Calculated properties

Within HSE06, monoclinic RbHgBr3 (C2/m, no. 12) is found to have a formation energy of -1.17 eV/atom.

Substitutional Ga on the Si site (site 3 of 3) in tetragonal Sc2CoPt3Si4 (P-4m2, no. 115) (site fraction 1/16) was studied in optPBE-vdW, where its density of states within about 0.4 eV of the Fermi level equals 0.507 states/eV per atom.

Within SevenNet-l3i5 (machine-learned potential), the (100) surface of Y2Ni2Sn (P4/mbm) (7.3 Å film) is found to have a surface energy of 1.04 J/m2.

cubic Ti4Ni7Ge6 (Im-3m, no. 229) was studied in LDA, where its density of states within about 0.4 eV of the Fermi level equals 0.894 states/eV per atom.

Within r2SCAN+D4, substitutional Te on the Sb site in tetragonal Ba4SbBiO (I4mm, no. 107) (site fraction 1/5) (remark: doubtful) is found to have a net spin moment of the cell of 0.000 μB and a largest spin moment on one atom of 0.000 μB.

Within PBEsol, orthorhombic TlGaS2 (thallium thiogallate) (I222, no. 23) (remark: doubtful: the cell and its end members may not have kept one structure) is found to have an energy of mixing from TlS and GaS in the I4/mcm structure of 16.21 meV/atom.

Substitutional Al on the Zn site in tetragonal Pd9CuZn2 (P4/mmm, no. 123) (site fraction 1/8) was studied in r2SCAN, where its lattice constant a equals 3.877 Å, its lattice constant c equals 11.48 Å, its mean distance from the doped site to its 12 nearest neighbours equals 2.724 Å and its change in volume per atom equals -0.006 %.

Within HSE06, orthorhombic InGa2BP4 (Amm2, no. 38) is found to have an elastic Debye temperature of 450.7 K.

Cr substituting for Hf in cubic Hf3N4 (I-43d) (1 in 12) was studied in TM (remark: doubtful: it includes the strain energy of another functional's geometry), where its substitution energy equals 4.58 eV.

The neutral Ga vacancy (site 5 of 8) in a sheet of Ga4Te2SeS (supercell of 32 atoms) was studied in HSE06 (remark: doubtful), where its electron affinity equals 5.47 eV.

Within BLYP, rhombohedral Ge2SeTe (R3m, no. 160) is found to have a theoretical smallest direct gap of 0.730 eV.

Within r2SCAN, CaZn2AlSi (Imm2) is found to have a lattice constant a of 4.039 Å, a lattice constant b of 4.137 Å, a lattice constant c of 10.91 Å, a density of 4.114 g/cm³, a mean distance to the nearest neighbour of 2.603 Å and a shortest distance between two atoms of 2.406 Å.

the rhombohedral Mg4Ag3Ge(11-20) surface (R-3m, no. 166) (9.3 Å thick layer) was studied in PBEsol, where its density of states within about 0.2 eV of the Fermi level equals 0.332 states/eV per atom.

Sn substituting for Ti (site 1 of 2) in HfTi2NbN4 (P4mm) (1 in 8) was studied in r2SCAN (remark: doubtful: it includes the strain energy of another functional's geometry), where its substitution energy equals 6.78 eV.

Within r2SCAN, monoclinic Sc4HfTiO10 (Cm, no. 8) is found to have a lattice constant a of 10.27 Å, a lattice constant b of 3.897 Å and a lattice constant c of 10.35 Å.

the orthorhombic V3B3C(001) surface (Cmcm, no. 63) (5.9 Å thick layer) was studied in PET-OMat-S (machine-learned potential), where its surface energy equals 3.35 J/m2.

Within r2SCAN, tetragonal Pt8Pd (I4/mmm, no. 139) is found to have a density of states within about 0.2 eV of the Fermi level of 1.764 states/eV per atom.

the tetragonal IrPt(001) surface (I41/amd, no. 141) (11.6 Å thick layer) was studied in r2SCAN, where its mean distance to the nearest neighbour equals 2.693 Å, its distance between the film's outermost nuclei equals 9.742 Å and its shortest distance between two atoms equals 2.638 Å.

the tetragonal K2NaTiOF5(100) surface (I4mm, no. 107) (5.9 Å thick layer) was studied in HSE06, where its electron affinity equals 1.44 eV.

Ge substituting for Ti in delta′-Ti2N (I41/amd) (1 in 20) was studied in HSE06, where its density of states within about 0.4 eV of the Fermi level equals 0.353 states/eV per atom.

the monoclinic Ti2V3Si4(010) surface (P21/c, no. 14) (12.8 Å thick layer) was studied in HISS, where its density of states within about 0.2 eV of the Fermi level equals 0.296 states/eV per atom.

the hexagonal Cu3Al(10-10) surface (P63/mmc, no. 194) (8.9 Å thick layer) was studied in HSE06, where its theoretical band gap equals 0.00 eV.

Within r2SCAN, substitutional Al on the Si site in cubic BaSi2 (barium silicide) (P4332, no. 212) (site fraction 1/32) is found to have a net spin moment of the cell of 1 μB and a largest spin moment on one atom of 0.157 μB.

Within PET-OMAD-S (machine-learned potential), hexagonal Hf3Ir3GaGe2 (P-62m, no. 189) is found to have a lowest optical phonon at the zone centre (negative if imaginary) of 17.30 cm⁻¹.

Within HISS, a (11-20)-oriented film of PdSe2 (palladium diselenide) (around 8 Å in thickness) is found to have a theoretical band gap of 0.00 eV.

Within r2SCAN, the (100) surface of CaFeO2Cl (C2/m) (4.7 Å film) (remark: not the ground state) is found to have a magnetic moment of 0.80 μB/atom.

The (10-10) surface of PrCd2 (P6/mmm) (8.8 Å film) was studied in PBEsol, where its magnetic moment equals 0.98 μB/atom.

Measurements on BaTiO3 (tetragonal, P4mm) find a band gap of 3.3 eV. rhombohedral barium metatitanate (R3m, no. 160) was studied in HSE06, where its theoretical widest gap near the Fermi level equals 3.796 eV and its theoretical gap between filled and empty levels equals 3.796 eV.

the tetragonal TaMo3(101) surface (P4/nmm, no. 129) (9.2 Å thick layer) was studied in r2SCAN, where its theoretical band gap equals 0.00 eV.

Within r2SCAN+SOC, the cubic AuAgSb(110) surface (F-43m, no. 216) (13.6 Å thick layer) is found to have a theoretical band gap of 0.00 eV.

monoclinic MgZn3S2Te2 (Pm, no. 6) was studied in PBEsol, where its hole mass (harmonic mean over directions) equals 0.292 m_e, its shear modulus (Hill average) equals 21.72 GPa, its Young's modulus (Hill average) equals 57.61 GPa, its Poisson's ratio (Hill average) equals 0.326, its longitudinal speed of sound in a polycrystal equals 4.266 km/s and its transverse speed of sound in a polycrystal equals 2.167 km/s.

trigonal Mg7In2 (P-31m, no. 162) was studied in r2SCAN+D4 (remark: doubtful: it includes the strain energy of another functional's geometry), where its formation energy equals -0.05 eV/atom.